First-principles data

According to r2SCAN+rVV10, the reaction Sn-O + H2 → Sn-H + H-O of one molecule with one Sn-O bond in SnO<sub>2</sub> glass (reactant complex, one representative bond of original length 2.03 Å between the attacked Sn (bound to 6 O) and the leaving O (bound to 3 Sn, at 107° and 127° to the bond)) (remark: a learned potential made the glass) has a distance from the attacked Sn to the leaving O of 2.04 Å, a distance from the attacked Sn to the molecule's attacking H of 2.93 Å, a distance from the molecule's attacking H to the transferred H of 0.76 Å and a distance from the leaving O to the transferred H of 2.62 Å.
According to TASK on r2SCAN+rVV10 geometries, 2H-MoTe2 (P63/mmc) with Zr on 4.17% of the Mo sites (5.4×10²⁰ cm⁻³) (bulk layered crystal, periodic array of neutral dopants, at the undoped r2SCAN+rVV10 lattice, site symmetry mm2, no spin-orbit coupling) (remark: not checked against measurements; another form is close in energy, and other methods may prefer it; other states lie between the host-like edges) has a calculated gap between the doped cell's filled and empty bands (at the sampled k-points) of 0.248 eV.